With r2SCAN+rVV10, we obtain for SrTiO3 (perovskite, 8 f.u. cell, 1 Y in place of Sr, 1 Al in place of Ti) (P1, one SQS, σij = 0, pseudocubic frame with a ≤ b ≤ c) (remark: not checked against measurements; the cell is polar, so this may be a frozen ferroelectric's response; omits the quantum motion that keeps real SrTiO3 non-polar; includes local shifts around the defects) an ionic polarization from formal charges of 10.5 μC/cm².
Calculations on perovskite SrTiO3:Ca (4 Ca_Sr per 8 f.u.) ((001) layer, ε_biaxial = -1%, one quasi-random configuration, SG Pm, pseudocubic setting with a ≤ b) with DFT (PBEsol) (remark: not checked against measurements; the perovskite cell's tilts and polarity may come from its cation order; for one orientation of the dopants; the cell is polar, so this may be a frozen ferroelectric's response; omits the quantum motion that keeps real SrTiO3 non-polar; includes local shifts around the defects) yield an ionic polarization from formal charges of 18.6 μC/cm².
With DFT (LDA), we obtain for rutile TiO2 with 1 W for Ti and 2 N for O in 8 formula units (lowest arrangement found, stress-free, space group Cm, the ideal rutile cell's axes a ≤ b) (remark: not checked against measurements; the cell is polar, so this may be a frozen ferroelectric's response; undoped rutile TiO2 comes out much too soft; includes local shifts around the defects) an ionic polarization from formal charges of 17.5 μC/cm².
Calculations on perovskite SrTiO3:Ba (3 Ba_Sr per 4 f.u.) (lowest arrangement found, (001) film at +3% biaxial strain, space group Pmm2, pseudocubic axes a ≤ b) with DFT (LDA) (remark: not checked against measurements; for one orientation of the dopants; the cell is polar, so this may be a frozen ferroelectric's response; omits the quantum motion that keeps real SrTiO3 non-polar; includes local shifts around the defects) yield an ionic polarization from formal charges of 30.1 μC/cm².
With DFT (LDA), we obtain for anatase TiO2 with 2 Sc for Ti and 1 W for Ti in 16 formula units (lowest arrangement found, stress-free, space group P-4m2, the ideal anatase cell's axes a ≤ b) (remark: not checked against measurements; functionals give different space groups; includes local shifts around the defects) an ionic polarization from formal charges of 0.0 μC/cm².
With DFT (LDA), we obtain for perovskite SrTiO3:Ba (3 Ba_Sr per 8 f.u.) (single SQS, zero stress, space group Cm, pseudocubic a ≤ b ≤ c) (remark: not checked against measurements; the cell is polar, so this may be a frozen ferroelectric's response; omits the quantum motion that keeps real SrTiO3 non-polar; includes local shifts around the defects) an ionic polarization from formal charges of 11.1 μC/cm².
With r2SCAN+rVV10, we obtain for rutile-structured TiO2 with Ti-site Sn substitution (1 in 16 f.u.) (stress-free, space group Fmmm, the ideal rutile cell's axes a ≤ b) (remark: not checked against measurements; functionals disagree on whether it's polar; undoped rutile TiO2 comes out much too soft; includes local shifts around the defects) an ionic polarization from formal charges of 0.0 μC/cm².
With r2SCAN+rVV10, we obtain for a (100)-oriented TiO2/HfO2 superlattice in the rutile structure (1 and 1 cation planes in turn, stress-free, space group Cmm2, the ideal rutile cell's axes) (remark: not checked against measurements; the cell is polar, so this may be a frozen ferroelectric's response; undoped rutile TiO2 comes out much too soft) an ionic polarization from formal charges of 20.5 μC/cm².
Calculations on oxygen-deficient Y-doped rutile TiO2 (2 Ti-site Y and 1 O vacancy in 8 f.u.) (lowest-energy configuration found, (110) film epitaxially strained to IrO2, space group Cm, axes of the ideal rutile cell with a ≤ b) with DFT (PBEsol) (remark: not checked against measurements; the rutile cell is partly reconstructed; functionals disagree on how polar it is; for one orientation of the dopants; the cell is polar, so this may be a frozen ferroelectric's response; undoped rutile TiO2 comes out much too soft; includes local shifts around the defects) yield an ionic polarization from formal charges of 2.1 μC/cm².
With DFT (LDA), we obtain for perovskite SrTiO3:Ce (1 Ce_Ti per 8 f.u.) (stress-free, space group R3, pseudocubic axes a ≤ b ≤ c) (remark: not checked against measurements; the cell is polar, so this may be a frozen ferroelectric's response; omits the quantum motion that keeps real SrTiO3 non-polar; includes local shifts around the defects) an ionic polarization from formal charges of 23.2 μC/cm².
With r2SCAN+rVV10, we obtain for perovskite BaTiO3 ((001) film clamped to the lattice of SrMoO3, space group Cm, pseudocubic axes a ≤ b) (remark: not checked against measurements; the cell is polar, so this may be a frozen ferroelectric's response) an ionic polarization from formal charges of 23.3 μC/cm².
Calculations on perovskite SrTiO3:Bi,Li (1 Bi_Sr + 1 Li_Sr per 4 f.u.) (lowest-energy configuration found, zero stress, space group Pm, pseudocubic axes with a ≤ b ≤ c) with DFT (PBEsol) (remark: not checked against measurements; the cell is polar, so this may be a frozen ferroelectric's response; omits the quantum motion that keeps real SrTiO3 non-polar; includes local shifts around the defects) yield an ionic polarization from formal charges of 46.1 μC/cm².
Calculations on SrTiO3 perovskite (2 Nb_Ti + 1 Sr vacancy per 8 f.u.) (minimum-energy configuration among those sampled, fully optimized, P2 symmetry, a ≤ b ≤ c in pseudocubic notation) with r2SCAN+rVV10 (remark: not checked against measurements; the cell is polar, so this may be a frozen ferroelectric's response; omits the quantum motion that keeps real SrTiO3 non-polar; includes local shifts around the defects) yield an ionic polarization from formal charges of 11.2 μC/cm².
Calculations on oxygen-deficient Mg-doped rutile TiO2 (1 Ti-site Mg and 1 O vacancy in 8 f.u.) (lowest-energy configuration found, (110) film epitaxially strained to IrO2, space group Cm, axes of the ideal rutile cell with a ≤ b) with DFT (PBEsol) (remark: not checked against measurements; functionals disagree on whether it's polar; for one orientation of the dopants; the cell is polar, so this may be a frozen ferroelectric's response; its symmetry isn't settled; undoped rutile TiO2 comes out much too soft; includes local shifts around the defects) yield an ionic polarization from formal charges of 33.7 μC/cm².
Calculations on perovskite CaTiO3 with 2 substitutional La_Ca and 1 V_Ca in 8 formula units (lowest arrangement found, stress-free, space group Pmm2, pseudocubic axes a ≤ b ≤ c) with r2SCAN+rVV10 (remark: not checked against measurements; the perovskite cell's tilts and polarity may come from its cation order; the cell is polar, so this may be a frozen ferroelectric's response; includes local shifts around the defects) yield an ionic polarization from formal charges of 25.6 μC/cm².
Calculations on In/V co-substituted rutile TiO2 (1 In and 1 V per 8 f.u., each replacing one Ti) (lowest-energy config. found, stress = 0, SG P1, ideal rutile axes, a ≤ b) with DFT (PBEsol) (remark: not checked against measurements; the cell is polar, so this may be a frozen ferroelectric's response; undoped rutile TiO2 comes out much too soft; includes local shifts around the defects) yield an ionic polarization from formal charges of 16.4 μC/cm².
Calculations on perovskite SrTiO3:Hf (1 Hf_Ti per 4 f.u.) (P1 phase, (110) film, biaxial strain of 0%, a ≤ b in pseudocubic notation) with r2SCAN+rVV10 (remark: not checked against measurements; for one orientation of the dopants; the cell is polar, so this may be a frozen ferroelectric's response; omits the quantum motion that keeps real SrTiO3 non-polar; includes local shifts around the defects) yield an ionic polarization from formal charges of 11.2 μC/cm².
Calculations on the 8-formula-unit perovskite SrTiO3 cell containing 1 Y in place of Ti and 1 H on interstitial sites (minimum-energy configuration among those sampled, fully optimized, P1 symmetry, a ≤ b ≤ c in pseudocubic notation) with DFT (LDA) (remark: not checked against measurements; the cell is polar, so this may be a frozen ferroelectric's response; omits the quantum motion that keeps real SrTiO3 non-polar; includes local shifts around the defects) yield an ionic polarization from formal charges of 19.9 μC/cm².
With r2SCAN+rVV10, we obtain for a (110)-oriented TiO2/GeO2 superlattice in the rutile structure (1 and 1 cation planes in turn, stress-free, space group Pmmm, the ideal rutile cell's axes a ≤ b) (remark: not checked against measurements; functionals disagree on whether it's polar; undoped rutile TiO2 comes out much too soft) an ionic polarization from formal charges of 0.0 μC/cm².
Calculations on rutile TiO2 with 2 Al for Ti and 1 O vacancy in 8 formula units (lowest arrangement found, (101) film clamped to the lattice of MoO2, space group P1, the ideal rutile cell's axes) with DFT (PBEsol) (remark: not checked against measurements; the cell is polar, so this may be a frozen ferroelectric's response; undoped rutile TiO2 comes out much too soft; includes local shifts around the defects) yield an ionic polarization from formal charges of 21.5 μC/cm².
Calculations on a (111)-oriented SrTiO3/LaAlO3 perovskite superlattice (3 cation planes alternating with 1, at zero stress, P1 space group, pseudo-cubic axes ordered a ≤ b ≤ c) with DFT (LDA) (remark: not checked against measurements; the cell is polar, so this may be a frozen ferroelectric's response; omits the quantum motion that keeps real SrTiO3 non-polar) yield an ionic polarization from formal charges of 3.9 μC/cm².
Calculations on a (001)-oriented TiO2/ZrO2 superlattice in the rutile structure (1 and 1 cation planes in turn, stress-free, space group Cmc21, the ideal rutile cell's axes a ≤ b) with r2SCAN+rVV10 (remark: not checked against measurements; the cell is polar, so this may be a frozen ferroelectric's response; undoped rutile TiO2 comes out much too soft) yield an ionic polarization from formal charges of 22.5 μC/cm².
Calculations on the perovskite compound SrTiO3 (coherent epitaxial (001) film on LaNiO3 substrate, space group I4cm, axes apc ≤ bpc) with DFT (LDA) (remark: not checked against measurements; the cell is polar, so this may be a frozen ferroelectric's response; omits the quantum motion that keeps real SrTiO3 non-polar) yield an ionic polarization from formal charges of 14.1 μC/cm².
Calculations on perovskite SrTiO3:N,F (1 N_O + 1 F_O per 8 f.u.) (minimum-energy configuration among those sampled, fully optimized, P1 symmetry, a ≤ b ≤ c in pseudocubic notation) with DFT (PBEsol) (remark: not checked against measurements; functionals disagree on how polar it is; the cell is polar, so this may be a frozen ferroelectric's response; its symmetry isn't settled; omits the quantum motion that keeps real SrTiO3 non-polar; includes local shifts around the defects) yield an ionic polarization from formal charges of 11.2 μC/cm².
Calculations on RP-phase Sr3Ti2O7 ((001) film at +3% biaxial strain, space group Cmc21, the ideal Ruddlesden-Popper cell's axes a ≤ b) with DFT (LDA) (remark: not checked against measurements; the cell is polar, so this may be a frozen ferroelectric's response) yield an ionic polarization from formal charges of 20.1 μC/cm².
Calculations on rutile TiO2 ((100) film clamped to the lattice of IrO2, space group Pnn2, the ideal rutile cell's axes) with DFT (LDA) (remark: not checked against measurements; the cell is polar, so this may be a frozen ferroelectric's response; undoped rutile TiO2 comes out much too soft) yield an ionic polarization from formal charges of 43.1 μC/cm².
Calculations on rutile TiO2 ((100) film strained 25% of the way to the lattice of WO2, space group Pnnm, the ideal rutile cell's axes) with DFT (LDA) (remark: not checked against measurements; undoped rutile TiO2 comes out much too soft) yield an ionic polarization from formal charges of 0.0 μC/cm².
With r2SCAN+rVV10, we obtain for oxygen-deficient Gd-doped rutile TiO2 (2 Ti-site Gd and 1 O vacancy in 12 f.u.) (lowest-energy config. found, stress = 0, SG P1, ideal rutile axes, a ≤ b) (remark: not checked against measurements; the rutile cell is partly reconstructed; the rutile cell can't hold a distortion that may lower it; the cell is polar, so this may be a frozen ferroelectric's response; undoped rutile TiO2 comes out much too soft; includes local shifts around the defects) an ionic polarization from formal charges of 12.8 μC/cm².
With DFT (LDA), we obtain for rutile TiO2 with 1 Ga for Ti and 1 P for Ti in 8 formula units (lowest arrangement found, stress-free, space group P1, the ideal rutile cell's axes a ≤ b) (remark: not checked against measurements; functionals give different space groups; the cell is polar, so this may be a frozen ferroelectric's response; undoped rutile TiO2 comes out much too soft; includes local shifts around the defects) an ionic polarization from formal charges of 14.9 μC/cm².
With DFT (PBEsol), we obtain for anatase TiO2 with 2 Sc for Ti and 1 Mo for Ti in 8 formula units (lowest arrangement found, stress-free, space group Cm, the ideal anatase cell's axes a ≤ b) (remark: not checked against measurements; the cell is polar, so this may be a frozen ferroelectric's response; includes local shifts around the defects) an ionic polarization from formal charges of 2.6 μC/cm².
With r2SCAN+rVV10, we obtain for rutile TiO2 with 1 Be for Ti and 2 Ta for Ti in 8 formula units (lowest arrangement found, stress-free, space group Cm, the ideal rutile cell's axes a ≤ b) (remark: not checked against measurements; the rutile cell is partly reconstructed; the cell is polar, so this may be a frozen ferroelectric's response; undoped rutile TiO2 comes out much too soft; includes local shifts around the defects) an ionic polarization from formal charges of 21.2 μC/cm².
With DFT (PBEsol), we obtain for perovskite SrTiO3:Sc,Nb (1 Sc_Ti + 1 Nb_Ti per 4 f.u.) (minimum-energy configuration among those sampled, fully optimized, P1 symmetry, a ≤ b ≤ c in pseudocubic notation) (remark: not checked against measurements; functionals disagree on how polar it is; the cell is polar, so this may be a frozen ferroelectric's response; omits the quantum motion that keeps real SrTiO3 non-polar; includes local shifts around the defects) an ionic polarization from formal charges of 9.9 μC/cm².